First-principles data

Compound & Method & Remark & Migration energy of the Ga–vacancy pair on Rh sites along [001] [eV] & Migration energy of the Ga–vacancy pair on Rh sites along [1$\bar{3}$0] [eV] & E$_{m}$(Ga_i) along [1$\bar{3}$0], interstitial or interstitialcy [eV] \\
\hline
intergranular diffusion of Ga along the Σ5 (310)[001] symmetrical tilt boundary in fcc Rh & r²SCAN & this method missed its lab check & 0.87 & 0.92 & 1.02 \\